Computed values

We ran ωB97M-V//r2SCAN+rVV10 on (cyclopentadienyl)tris(dimethylamido)zirconium adsorbed on OH-terminated amorphous HfO2 (6.7 OH nm⁻²) (1.19 nm² of surface per supercell) (remark: not checked against measurements; includes a rearrangement of the surface; one patch of a glass that a learned potential made) and found that its molecular ΔE_ads (negative for binding) is -1.88 eV.

When bis(cyclopentadienyl)cobalt adsorbed on model SiOCH: methylated a-SiO2, 2.8 Si-CH3 nm⁻², 1.4 OH nm⁻² (1.45 nm² of surface per supercell) is calculated with optB88-vdW//r2SCAN+rVV10 (remark: not checked against measurements; one patch of a glass that a learned potential made; the slab may have a lower form), the molecular ΔE_ads (negative for binding) is -0.83 eV.